Calculated properties

When Ti3Rh6Fe2Co (C2/m) is calculated with PBEsol, the density of states within about 0.4 eV of the Fermi level is 1.064 states/eV per atom, the spin polarisation near the Fermi level is -16.23 % and the largest spin moment on one atom is 2.240 μB.
When the yttrium barium silver oxide YBa2Ag3O6 (P4/mmm) (at 12 GPa) is calculated with r2SCAN-L, the density of states within about 0.4 eV of the Fermi level is 0.102 states/eV per atom.
When the molybdenum platinum boride MoPtB2 (Pnma) is calculated with SG4, the density of states within about 0.4 eV of the Fermi level is 0.276 states/eV per atom.
We ran r2SCAN+rVV10 on the zirconium niobium selenide ZrNb3Se8 (R-3m) (+1.2% biaxial strain in the (0001) plane) and found that its density of states within about 0.4 eV of the Fermi level is 0.535 states/eV per atom, its energy relative to the unstrained cell is 3.076 meV/atom and its mean in-plane stress, positive in tension is 1.782 GPa.
When ordered Nb0.5Ta0.5CuAl2 (C2) is calculated with PBEsol, the density of states within about 0.4 eV of the Fermi level is 0.682 states/eV per atom.
When CuMoO4-III (P-1) is calculated with PBEsol+SOC (remark: not the ground state; doubtful), the density of states within about 0.4 eV of the Fermi level is 0.355 states/eV per atom and the largest spin moment on one atom is 0.001 μB.
When the Nb-Cu-Co-Al compound NbCu2CoAl2 (Pmma) (-2% uniaxial strain along [010]) is calculated with PBEsol, the density of states within about 0.4 eV of the Fermi level is 0.550 states/eV per atom, the energy relative to the unstrained cell is 1.357 meV/atom and the uniaxial stress, positive in tension is -1.803 GPa.
We ran r2SCAN on RuInS4 (P21/c) and found that its density of states within about 0.4 eV of the Fermi level is 0.431 states/eV per atom.
We ran PBEsol on the Mg-Cd-Y-Zn compound MgCdY6Zn4 (P4/mmm) and found that its density of states within about 0.4 eV of the Fermi level is 0.888 states/eV per atom, its shear modulus (Hill average) is 31.72 GPa, its Young's modulus (Hill average) is 80.81 GPa, its elastic constant C11 is 88.49 GPa, its elastic constant C12 is 45.81 GPa and its elastic constant C13 is 48.11 GPa.
When the molybdenum sulfide MoS2 (Pa-3) (at 2 GPa) is calculated with r2SCAN, the density of states within about 0.4 eV of the Fermi level is 0.150 states/eV per atom and the largest spin moment on one atom is 2.087 μB.
We ran PBEsol on the Fe-Co-Cu-Au compound Fe2Co2Cu5Au3 (Cm) (-0.5% biaxial strain in the (001) plane) and found that its density of states within about 0.4 eV of the Fermi level is 0.644 states/eV per atom, its spin polarisation near the Fermi level is -51.69 %, its largest spin moment on one atom is 2.772 μB, its energy relative to the unstrained cell is 0.343 meV/atom and its mean in-plane stress, positive in tension is -0.927 GPa.
We ran r2SCAN+SOC on the Al-Nb-W compound Al2NbW5 (Cmmm) and found that its density of states within about 0.4 eV of the Fermi level is 0.650 states/eV per atom.